First-principles data

Cs<sub>2</sub>VO<sub>3</sub> (Cmcm) (transition: Curie) was studied in r2SCAN+U fit to orders, where its Weiss temperature θ from a fit to spin-configuration energies equals 127 K and its magnon bandwidth from energy mapping equals 129 meV.
Within r2SCAN+rVV10, LaRhSi (P4/nmm) is found to have a ρ of 7.13 g/cm^3, a cohesive energy (E<sub>coh</sub>) of 5.95 eV per atom and a density of states at the Fermi level of 0.58 per eV per atom.
Within PBE, LaPt3B (P4mm) is found to have a net spin moment of 0.00 μ_B/atom.
ThNiSn (Pnma) was studied in r²SCAN, where its net spin moment equals 0.00 μ_B/atom.
In experiments on MoS2 (P63/mmc), the formation enthalpy is -276.01 kJ/mol (298 K). Within HSE06+D3, MoS<sub>2</sub> (molybdenum disulfide) (P6<sub>3</sub>/mmc) is found to have a heat of formation of -0.97 eV per atom.
Within r²SCAN, TlMnIO<sub>6</sub> (P312) is found to have a ρ of 5.78 g/cm^3, an energy relative to the most stable decomposition products of 24 meV/atom and a cohesive energy (E<sub>coh</sub>) of 3.60 eV per atom.
Within r²SCAN, Th<sub>3</sub>HfO<sub>8</sub> (Cmmm) is found to have a net spin moment of 0.00 μ_B/atom.
Within HSEsol, TlAcTe<sub>2</sub> (R-3m) is found to have a theoretical E<sub>gap</sub> of 1.60 eV.
α-molybdenum monoboride was studied in r²SCAN, where its mean linear thermal expansion coefficient at 300 K within the full quasi-harmonic approximation (r2SCAN) equals 5.6 ppm/K and its r²SCAN fraction of the positive part of CTE(300 K) compensated by modes with γ<sub>i</sub> < 0 equals 0.0 %.
RbTlF<sub>4</sub> (I4<sub>1</sub>/amd) was studied in PBE, where its mean atomic volume equals 16.8 Å³/atom.
Within r²SCAN, CaRe2O7 (Cmc21) is found to have a theoretical direct band gap of 0.63 eV.
Within r2SCAN+rVV10, BaZrSe<sub>3</sub> (barium zirconium selenide) (Cmc2<sub>1</sub>) is found to have a mean atomic volume of 28.3 Å³/atom.
Tl4SnSe3 (I4/mcm) was studied in PBE, where its heat of formation equals -0.35 eV per atom.
Ba<sub>2</sub>Zr<sub>3</sub>O<sub>8</sub> (C2/m) was studied in HSE06, where its theoretical direct band gap equals 5.70 eV.
Within r2SCAN+rVV10, LaOsSi (P4/nmm) is found to have a ρ of 9.23 g/cm^3, a cohesive energy (E<sub>coh</sub>) of 6.57 eV per atom and a density of states at the Fermi level of 0.719 per eV per atom.
GdIn (P4/mmm) was studied in r²SCAN, where its ρ equals 8.40 g/cm^3, its energy relative to the most stable decomposition products equals -60 meV/atom, its cohesive energy (E<sub>coh</sub>) equals 3.82 eV per atom and its density of states at the Fermi level equals 0.60 per eV per atom.
In the lab, FeCl2 (R-3m) shows a formation enthalpy of -340.67 kJ/mol (298.15 K). FeCl<sub>2</sub> (ferrous chloride) (P2<sub>1</sub>/c) was studied in r2SCAN+rVV10, where its heat of formation equals -1.15 eV per atom.
Within r²SCAN, Ti<sub>4</sub>C<sub>2</sub>N (P2/c) is found to have a net spin moment of 0.00 μ_B/atom.
Experiment gives NiF2 (P42/mnm) a density of 4.7 g/cm³ (298 K). Within r2SCAN+U+rVV10, NiF<sub>2</sub> (nickel fluoride) (P-3m1) is found to have a ρ of 4.71 g/cm^3.
Within HSE06, ScTaFe<sub>2</sub> (Fm-3m) is found to have a theoretical E<sub>gap</sub> of 0.00 eV.
CoPdCl<sub>4</sub> (P2/m) was studied in r2SCAN+rVV10, where its mean atomic volume equals 21.8 Å³/atom.
Within r²SCAN, Ta2O3I4 (R3) is found to have a heat of formation of -1.69 eV per atom.
Within G0W0@r2SCAN, before the exciton, ThTiO4 (I41/amd) is found to have a theoretical fundamental gap from G0W0 without electron–hole interaction of 6.13 eV.
Al<sub>3</sub>BO<sub>6</sub> (P-1) was studied in HSE06, where its theoretical E<sub>gap</sub> equals 7.60 eV.
Within HSE06, Cu<sub>2</sub>GaSe<sub>2</sub>I (I-4m2) is found to have a theoretical E<sub>gap</sub> of 1.11 eV.
Within r2SCAN+U+rVV10, Co<sub>2</sub>CrBr<sub>6</sub> (Pnnm) is found to have a mean atomic volume of 24.8 Å³/atom.
Within linear response in PBEsol, Chevrel-phase AgMo<sub>6</sub>S<sub>8</sub> is found to have an electron-phonon coupling constant of 0.78.
Within G0W0 with spin-orbit coupling, SrRbCl₃ (#62) is found to have a theoretical E<sub>gap</sub> of 8.61 eV.
CeNi<sub>3</sub>Te<sub>6</sub> (R-3) was studied in r²SCAN, where its heat of formation equals -0.45 eV per atom.
Within HSEsol, rhombohedral CsGeCl3 (R3m) is found to have a mean atomic volume of 34.5 Å³/atom.
CuFeOF<sub>3</sub> (C2) was studied in r2SCAN+U, where its heat of formation equals -1.98 eV per atom.
LiAuB<sub>2</sub>S<sub>5</sub> (C222<sub>1</sub>) was studied in TASK, where its theoretical E<sub>g</sub>^dir − E<sub>g</sub> (TASK) equals 0.02 eV.